{"compound": "VN", "space_group": "P-6m2", "system": "Ag migration by the interstitial mechanism", "method": "DFT-r2SCAN", "q_Bader(Ag) at the transition state [e]": 0.31, "Ag magnetic moment at the saddle point [μB]": 0, "relaxation volume at the saddle point [Å^3]": 25.6, "shortest Ag-N interatomic distance at the saddle point [Å]": 1.90, "shortest Ag-V interatomic distance at the saddle point [Å]": 2.13}
{"compound": "OsAl", "space_group": "Pm-3m", "system": "Ag on Al's site", "method": "DFT-r2SCAN", "Bader charge on Ag [e]": -0.06, "atomic magnetic moment of silver [μB]": 0, "Ω_rel [Å^3]": 4.0, "shortest silver-osmium distance [Å]": 2.63, "shortest silver-aluminum distance [Å]": 3.00}
{"compound": "TiC", "space_group": "Fm-3m", "system": "added Ag atom, having taken the site of one C, which it pushed off", "method": "DFT-r2SCAN", "Bader charge on Ag [e]": -0.38, "atomic magnetic moment of silver [μB]": 0, "Ω_rel [Å^3]": 22.5, "shortest silver-carbon distance [Å]": 2.20, "shortest silver-titanium distance [Å]": 2.40}
{"compound": "Cu", "space_group": "Fm-3m", "system": "(111) cleavage with Ag replacing Cu atoms at the fracture plane, silver sheet concentration 6.03/nm², equivalent to 1 in every 3 primitive planar cells, neutral supercell, split at an interlayer distance of 2.06 Å and then relaxed, Ag on the exposed face", "method": "DFT-r2SCAN", "Bader charge on Ag [e]": -0.11, "shortest silver-copper distance [Å]": 2.559, "Ag height above the topmost host atom [Å]": 0.40}
{"compound": "Nb4N3", "space_group": "I4/mmm", "system": "interstitial Ag", "method": "DFT-r2SCAN", "Bader charge on Ag [e]": -0.86, "atomic magnetic moment of silver [μB]": 0, "Ω_rel [Å^3]": 16.6, "shortest silver-niobium distance [Å]": 2.44, "shortest silver-nitrogen distance [Å]": 3.08}
{"compound": "Al2Au", "space_group": "Fm-3m", "system": "silver atom occupying an aluminum lattice site", "method": "DFT-r2SCAN", "Bader charge on Ag [e]": -0.15, "atomic magnetic moment of silver [μB]": 0, "Ω_rel [Å^3]": 4.7, "shortest silver-gold distance [Å]": 2.74, "shortest silver-aluminum distance [Å]": 2.97}